Within r2SCAN, Si5C3Ge2 in I-4m2 ((001) biaxial strain, ε = +0.8%) is found to have a density of electronic states g(E) within roughly 0.2 eV on either side of the Fermi level of 0.142 states/eV per atom and an average in-plane stress (tensile positive) of 1.601 GPa.

Ta5V in Cmmm was studied in PBEsol, where its density of electronic states g(E) within roughly 0.2 eV on either side of the Fermi level equals 1.436 states/eV per atom, its isotropic shear modulus μ (Hill approximation) equals 61.98 GPa, its isotropic Young's modulus in the Voigt–Reuss–Hill (VRH) scheme equals 168.9 GPa, its Poisson's ratio νH in the Hill approximation equals 0.362, its longitudinal sound velocity vl (polycrystalline) equals 4.292 km/s and its shear sound speed (polycrystalline) equals 1.993 km/s.